DFT results

Q: What does r²SCAN give for Mg2ZrRh4Sn in P4/mmm?
A: The absorption of a small sphere in water (400 to 700 nm) is 15 μm²/μm³ and the absorption of a small sphere in water (700 to 1350 nm) is 4.9 μm²/μm³.

Q: What does r²SCAN give for ScZr2Pd2 in P4/mbm?
A: The absorption of a small sphere in water (400 to 700 nm) is 20 μm²/μm³ and the absorption of a small sphere in water (700 to 1350 nm) is 4.2 μm²/μm³.

Q: What does r²SCAN give for Ni4IrPt5 in P4/mmm?
A: The absorption of a small sphere in water (400 to 700 nm) is 12 μm²/μm³ and the absorption of a small sphere in water (700 to 1350 nm) is 2.5 μm²/μm³.

Task: estimate the r²SCAN result for Ti4ZnC2 in Cmcm.
Answer: absorption of a small sphere in water (400 to 700 nm) 14 μm²/μm³ and absorption of a small sphere in water (700 to 1350 nm) 6.6 μm²/μm³